## bare RuAl(110), surface Ru atom (bonded to H, 6 Al and 4 Ru; level with the adsorbate-free surface's top heavy atom) beside intact adsorbed SiH3(NiPr2), coverage 1.00 per nm²
PBEsol ΔSCF on r2SCAN+rVV10 geometries results
remark: its lab check passed, but had no case like this; at best metastable, as a reacted form is lower
Ru 3d5/2 BE shift from the substrate signal: -0.03 eV